formula; case; method; remark; result
gaseous PEt3; name: triethylphosphine; binary-encounter-Bethe (BEB) theory on Hartree-Fock orbitals with an ωB97M-V threshold; not checked against measurements; "total electron impact ionisation cross-section at 70 eV 20.2 Å²; total electron impact ionisation cross-section at 100 eV 19.5 Å²; total electron impact ionisation cross-section at 200 eV 15.2 Å²; total electron impact ionisation cross-section at 500 eV 8.77 Å²; total electron impact ionisation cross-section at 1000 eV 5.28 Å²"
the reaction H2O* → OH* + H* on Mo(110) precovered with 8.0 O per nm²; 1.12 nm² cell; harmonic transition-state theory on rev-vdW-DF2; "this method missed its lab check on clean surfaces' barriers; the barrier may be too high, as the path starts above the reactants' lowest state; any barrier to entering the layer is left out"; log10 of the reactive sticking coefficient at 300 °C, neglecting site blocking by the layer -1.9
*SiCl2F2 → *SiCl2F + *F on Mo3Si(110) (Si-terminated); -; harmonic transition-state theory on r2SCAN+rVV10//rev-vdW-DF2; "the same calculation in rev-vdW-DF2 missed its lab check on barriers; DFT didn't follow the whole path"; "base-10 logarithm of the forward reaction rate constant in s⁻¹ at 200 °C 8.4; base-10 logarithm of the forward reaction rate constant in s⁻¹ at 300 °C 9.0; base-10 logarithm of the forward reaction rate constant in s⁻¹ at 400 °C 9.4; log10 of the backward rate constant in site⁻¹ s⁻¹ at 300 °C and unit coverages 3.9; reactive sticking coefficient at 300 °C (log10) -4.0"
polar orthorhombic (Pca21) ZrO2; (111) film at -3% biaxial strain; DFT (r2SCAN); not checked against measurements; "direction-averaged clamped-strain static permittivity 24.4; out-of-plane static dielectric constant at fixed strain 26.2; mean optical dielectric constant 5.05; long-axis (a) static dielectric constant, strain-clamped 20.4; strain-clamped static dielectric constant εbb 25.2; static dielectric constant along the polar c axis at fixed strain 27.8"